DFT results

1. Y3S4 (space group I4/mmm, No. 139): r2SCAN resistivity times mean free path along worst axis 35.1 ×10⁻¹⁶ Ω m²
2. K2NbBr6 (dipotassium hexabromoniobate) (space group P21/c, No. 14): r2SCAN+rVV10 nearest neighbours (Nb–Br) 2.56 Å, nearest neighbours (K–Br) 3.28 Å